Calculated properties

Q: What does DFT-r2SCAN give for a (0 0 1) slab of karrooite (Ti2MgO5) (Cmcm, No. 63) (top layer half a layer of MgO, then O)?
A: The surface formation energy is 1.07 J/m^2.

Task: estimate the r²SCAN with HSE06 band edges result for the point defect Si_Sb in double perovskite ScCa2SbO6 (remark: further charges may be stable).
Answer: unpaired-spin count for q = 0 1 and unpaired-spin count for q = -1 0.00

Q: What does DFT-HSE06 give for the point defect F_S in CdHgS2 (Pna2_1, No. 33) (Wyckoff site 4a, x = 0.08, y = 0.62, z = 0.63)?
A: The (+/0) thermodynamic transition level above the valence band edge is 1.32 eV and the (+/0) thermodynamic transition level below the conduction band edge is 0.00 eV.

Q: What does DFT-HSE06 give for the point defect O_i in tetragonal NbYO4?
A: The (2+/0) thermodynamic transition level above the valence band edge is 0.90 eV, the (2+/0) thermodynamic transition level below the conduction band edge is 4.56 eV, the (0/2-) thermodynamic transition level above the valence band edge is 2.63 eV and the (0/2-) thermodynamic transition level below the conduction band edge is 2.83 eV.

Task: estimate the DFT-HSE06 result for interstitial H in Cd(HF)(AsF6)2 (P21/c).
Answer: (+/-) thermodynamic transition level above the valence band edge 4.79 eV and (+/-) thermodynamic transition level below the conduction band edge 2.20 eV

Q: What does DFT-r2SCAN give for a (0 0 1) slab of Ir3RuO8 (Immm, No. 71) (top layer 2 O, then RuIr3O4)?
A: The surface formation energy is 1.65 J/m^2.

Task: estimate the r²SCAN+rVV10 result for a (0 1 0) slab of C10H12Co2N2O10 (P2_1/c, No. 14) (top layer half a layer of H, then half a layer of CN, half a layer of CH, half a layer of CH, H, half a layer of CN, H, C, O, O, half a layer of H and C).
Answer: outward relaxation of surface H atoms relative to the slab center 0.38 Å

Q: What does DFT-r2SCAN give for a single Li ↔ Rh site swap in RhLi2F6 (P4_2/mnm, No. 136) (charge: 0)?
A: The antisite pair formation energy (nearby sites) is 3.66 eV.

Task: estimate the DFT-r2SCAN result for a (10-14) slab of Ta4Li2O11 (R-3c, No. 167) (top layer O (out of TaO2), then Li, TaO (out of TaO2) and O).
Answer: outward relaxation of surface O atoms relative to the slab center 0.37 Å

Task: estimate the r²SCAN with HSE06 band edges result for the point defect N_Se in SnHgCu2SeS3 (Cm, No. 8) (under the most favorable growth conditions for the defect).
Answer: formation energy (EF = Eg/2) 3.24 eV

Task: estimate the DFT-HSE06 result for a (0001) slab of ZrNBr (R-3m, No. 166) (top layer Br, then Zr, from the bulk band edges).
Answer: IP 6.75 eV

Task: estimate the r²SCAN+rVV10 with HSE06 band edges result for the point defect H_i in PbNa2I4 (Cmmm, No. 65) (remark: further charges may be stable).
Answer: (+/-) thermodynamic transition level above the valence band edge 1.64 eV and (+/-) thermodynamic transition level below the conduction band edge 1.93 eV

Q: What does DFT-r2SCAN give for Mo on In's site next to Zn on In's site in bixbyite In2O3 (Ia-3)?
A: The (2+/+) thermodynamic transition level above the valence band edge is 1.47 eV.

Task: estimate the r²SCAN with HSE06 band edges result for the point defect F_O in SmI3O9 (P2_1/c, No. 14) (4e Wyckoff site, (x, y, z) = (0.36, 0.66, 0.05)).
Answer: unpaired-spin count for q = +1 0.00, unpaired-spin count for q = 0 1 and unpaired-spin count for q = -1 0.00

Task: estimate the r²SCAN+rVV10 result for a random mixed crystal of Y0.25La0.75AgSb2 (P4/nmm, No. 129).
Answer: mean La–Ag NN distance 3.59 Å, mean La–Sb NN distance 3.33 Å, mean Y–Ag NN distance 3.58 Å and mean Y–Sb NN distance 3.27 Å

Q: What does DFT-r2SCAN give for the (001) surface of Rh2TiAl (I4/mmm) (ending in half a plane of Rh over TiAl)?
A: The mean of the two principal surface stresses (tension positive) is 1.5 N/m.

Task: estimate the r²SCAN+U result for a (1 1 1) slab of thortveitite-type Ni2As2O7 (top layer O, then O and Ni).
Answer: atom-projected moment m of the Ni atoms closest to the surface 1.68 μB

Task: estimate the r²SCAN with HSE06 band edges result for the point defect N_O in BiB3O6 (Pca2_1, No. 29) (4a site, fractional coordinates 0.02, 0.87, 0.73, growth limit where the defect forms most readily).
Answer: formation energy at the VBM for charge state +1 1.75 eV, formation energy at the VBM for charge state 0 2.53 eV and formation energy at the VBM for charge state -1 4.54 eV

Q: What does r²SCAN with HSE06 band edges give for the point defect V_Mg in Mg2CaAs2 (P-3m1, No. 164)?
A: The (0/-) thermodynamic transition level above the valence band edge is 0.03 eV, the (0/-) thermodynamic transition level below the conduction band edge is 1.88 eV, the (-/2-) thermodynamic transition level above the valence band edge is 0.11 eV and the (-/2-) thermodynamic transition level below the conduction band edge is 1.80 eV.

Q: What does r²SCAN with HSE06 band edges give for the point defect V_Si in Ba2Si (Pnma, No. 62) (under the most favorable growth conditions for the defect) (remark: further charges may be stable)?
A: The formation energy (EF = Eg/2) is 0.02 eV.

Q: What does r²SCAN with HSE06 band edges give for Li on Ca's site in NaCa2IO6 (P21/c) (remark: further charges may be stable)?
A: The emission FWHM at 300 K for electron capture in charge state 0 is 0.73 eV.

Q: What does DFT-HSE06 give for the (V_Te + Ag_Cd) complex in zinc-blende CdTe (F-43m, No. 216) (remark: shallow levels aren't counted)?
A: The highest thermodynamically stable charge state is 1 e and the minimum stable charge is -1 e.

Task: estimate the DFT-r2SCAN result for a (1 0 1) slab of Ni4Nb9Ge (I4/mcm, No. 140) (top layer half a layer of Ni, then half a layer of Nb and Ni).
Answer: work function φ 4.06 eV

Task: estimate the r²SCAN with HSE06 band edges result for the point defect Cl_i in BaCl2·H2O (Pnma, No. 62) (under the most favorable growth conditions for the defect).
Answer: formation energy at the VBM for charge state +1 0.64 eV, formation energy at the VBM for charge state 0 2.75 eV and formation energy at the VBM for charge state -1 4.42 eV

Task: estimate the DFT-r2SCAN result for a (1 0 0) slab of Pt2Eu (Fd-3m, No. 227) (top layer half a layer of Pt, then Eu).
Answer: atom-projected moment m of the Eu atoms closest to the surface 6.86 μB

Q: What does DFT-HSE06 give for the point defect Sc_Mg in MgK2H4 (I4/mmm, No. 139)?
A: The (+/0) thermodynamic transition level above the valence band edge is 2.93 eV, the (+/0) thermodynamic transition level below the conduction band edge is 1.58 eV, the (0/-) thermodynamic transition level above the valence band edge is 4.46 eV and the (0/-) thermodynamic transition level below the conduction band edge is 0.05 eV.

Q: What does DFT-r2SCAN give for the (C_Si + B_Si) complex in 3C-SiC?
A: The (+/0) thermodynamic transition level above the valence band edge is 0.06 eV and the (0/-) thermodynamic transition level above the valence band edge is 0.60 eV.

Task: estimate the r²SCAN+rVV10 with HSE06 band edges result for the point defect H_i in CdMgGe2As4 (I-4, No. 82) (under the most favorable growth conditions for the defect).
Answer: formation energy (EF = Eg/2) 1.48 eV

Task: estimate the DFT-r2SCAN result for a (2 0 1) slab of Sc4AsTe3 (Cmmm, No. 65) (top layer Sc, then Sc2AsTe3).
Answer: surface formation energy 0.43 J/m^2

Q: What does DFT-HSE06 give for a (1 0 1) slab of BaCoSe2O6 (Pnma, No. 62) (top layer Ba, then 2 O, from the bulk band edges)?
A: The electron affinity χ is 1.49 eV.

Task: estimate the r²SCAN with HSE06 band edges result for the point defect V_Sb in PtYSb (F-43m, No. 216) (remark: further charges may be stable).
Answer: (+/0) thermodynamic transition level above the valence band edge 0.12 eV, (+/0) thermodynamic transition level below the conduction band edge 0.67 eV, (0/-) thermodynamic transition level above the valence band edge 0.59 eV and (0/-) thermodynamic transition level below the conduction band edge 0.20 eV

Q: What does DFT-HSE06 give for the (101) surface of AuI (P42/ncm) (ending in half a plane of Au over I, from the bulk band edges)?
A: The IP is 5.72 eV.